Calculated properties

With ωB97X-D3(BJ), we obtain for the gas-phase oxidative insertion of Ir(Me-amd)(CO) into HI to form IrH(Me-amd)I(CO) (Me-amd: N,N'-dimethylacetamidinate) a distance in the product between the formerly bonded I and H atoms of 3.20 Å, a residual I···H Mayer bond order in the product after cleavage of that bond of 0.03, a r(Ir–I) for the bond formed in the product of 2.59 Å, a BO_Mayer(Ir–I) of the new bond in the product of 0.84, a r(Ir–H) for the bond formed in the product of 1.53 Å and a BO_Mayer(Ir–H) of the new bond in the product of 0.96. Calculations on the gas-phase reaction of Mo(CH2CHCHCH2)2 with HI giving the oxidative-addition product MoH(CH2CHCHCH2)2I with ωB97X-D3(BJ) (remark: a species has a lower, rearranged form) yield a distance in the product between the formerly bonded I and H atoms of 3.21 Å, a residual I···H Mayer bond order in the product after cleavage of that bond of 0.00, a r(Mo–I) for the bond formed in the product of 2.70 Å, a BO_Mayer(Mo–I) of the new bond in the product of 1.03, a r(Mo–H) for the bond formed in the product of 1.66 Å and a BO_Mayer(Mo–H) of the new bond in the product of 0.86. With ωB97X-D3(BJ), we obtain for the TS of the oxidative addition IrCl3(g) + HI(g) → IrHCl3I(g) (triplet pathway) a length of the breaking I–H bond of 1.66 Å, a MBO(I–H) for the breaking bond of 0.84, a r_Ir–I (forming bond) of 2.75 Å, a Mayer bond order of the incipient Ir···I bond of 0.49, a r_Ir–H (forming bond) of 2.16 Å and a Mayer bond order of the incipient Ir···H bond of 0.13.